First-principles data

At the r2SCAN meta-GGA level, Sr2PdZn3Ga4 (space group P-4m2) shows a modulus of rigidity (G) of 28.2 GPa, a Young's modulus of elasticity of 73.6 GPa, a Poisson's ratio (μ) of 0.31, a calculated density of 6.23 g cm⁻³, a bulk modulus (K) of 62.7 GPa and an AU of 0.53.
At the r2SCAN meta-GGA level, In9GaSn2 (space group Pmmm) shows a modulus of rigidity (G) of 5.7 GPa, a Young's modulus of elasticity of 16.5 GPa, a Poisson's ratio (μ) of 0.44, a calculated density of 7.17 g cm⁻³, a bulk modulus (K) of 43.6 GPa and an AU of 7.1.